DFT results

r2SCAN+SOC gives CsICl6 [R-3m] (remark: doubtful: it includes the strain energy of another functional's geometry) a formation energy from the elements of -0.80 eV per atom. PET-OMAD-S (machine-learned potential) predicts that the (101) facet of YGeS [P4/nmm] (film 10.3 angstroms in thickness) has an E_surf of 1.08 J m-2. r2SCAN+rVV10 predicts that scandium rhodium nickel boride (ScRh2NiB) [P4/mmm] has a N(E) within ~0.4 eV of EF of 0.148 states/eV per atom. r2SCAN+rVV10 predicts that the (11-20) facet of magnesium scandium manganese oxide (MgSc2MnO6) [R-3] (film 7.9 angstroms in thickness) (remark: doubtful: it includes the strain energy of another functional's geometry) has an E_surf of 1.64 J m-2. PBEsol gives Au_Ir (site 2 of 4) in intermetallic La3Ir8In [Cm] (site fraction 1/24) a N(E) within ~0.4 eV of EF of 0.866 states/eV per atom. HSE06 predicts that intermetallic Co2PtNi6 [C2/m] has a magnetization M of 1.02 μB per atom. rVV10 predicts that Vac_Pb^{0} in lead tin sulfide (PbSnS2) [P3m1] (36 atoms/cell) has an average outward displacement of the defect's nearest neighbors of 0.148 Å and a largest displacement of a host atom of 0.705 Å. HSE12s predicts that the (100) facet of intermetallic NbPt6Ni2 [C2/m] (film 16.5 angstroms in thickness) has a work function φ of 5.07 eV.